DFT results

H-decorated O vacancy near the interface of amorphous Al2O3 on amorphous InGa3Zn2O8, distance from interface 1 into the amorphous Al2O3: 1.2 Å / HSE06 hybrid DFT (remark: one site in one model; a nearby site is lower; a lower state of another sort isn't counted; includes a wider rearrangement of the stack; a lower structure may be missing; not checked against measurements) / binding energy (positive if bound) relative to interstitial H 4.1 Å into the amorphous Al2O3, Fermi level at the CBM of amorphous InGa3Zn2O8 0.31 eV